Simulation summary

r2SCAN meta-GGA gives ScPd4Au5 (P-1, No. 2) a ΔE_f of -0.42 eV/atom. HSE06 hybrid DFT predicts that ZrNbVGe6 (P2, No. 3) has a ΔE_f of -0.37 eV/atom. SCAN gives SbAlTe3 (P21/m, No. 11) (remark: doubtful: it includes the strain energy of another functional's geometry) a ΔE_f of -0.19 eV/atom. SOGGA gives BaAg2Al2 (P4/nmm) (remark: doubtful: it includes the strain energy of another functional's geometry) a ΔE_f of -0.18 eV/atom. TM predicts that Mg8In3 (C2/m, No. 12) (remark: doubtful: it includes the strain energy of another functional's geometry) has a ΔE_f of -0.07 eV/atom. PET-OMAD-S (machine-learned potential) gives Sn2GeSe4 (C2/m, No. 12) a ΔE_f of -0.32 eV/atom. SevenNet-l3i5+D3(BJ) (machine-learned potential) gives beta-Y2NCl3 (C2/m, No. 12) a ΔE_f of -2.28 eV/atom. SevenNet-l3i5 (machine-learned potential) gives Ti3CoSi2 (Pnnm, No. 58) a ΔE_f of -0.74 eV/atom. HSE06 hybrid DFT predicts that Hf2Nb4C3 (C2/m) has a ΔE_f of -0.69 eV/atom. GAM predicts that Y3IrO (Cmcm) (remark: doubtful: it includes the strain energy of another functional's geometry) has a ΔE_f of -1.15 eV/atom. PBEsol+D3 predicts that AlGa5N5P (P1, No. 1) (remark: doubtful: it includes the strain energy of another functional's geometry) has a ΔE_f of -0.73 eV/atom. vdW-DF2 predicts that Ti5NbAl2C4 (P-3m1) has a ΔE_f of -0.78 eV/atom. vdW-DF-C09 gives Nb2MoNi (P4/mmm, No. 123) (remark: doubtful: it includes the strain energy of another functional's geometry) a ΔE_f of -0.09 eV/atom. MACE-MPA-0 (machine-learned potential) gives Cd2In2O5 (R3m, No. 160) a ΔE_f of -1.43 eV/atom. DFT-LDA gives NaGaO2 (I-42d, No. 122) (remark: doubtful: it relaxed to a cell whose proportions differ from the given one's by over 8%) a ΔE_f of -2.16 eV/atom. PET-OMAD-S+D3(BJ) (machine-learned potential) predicts that Li2CdSiS4 (I-4, No. 82) has a ΔE_f of -1.08 eV/atom.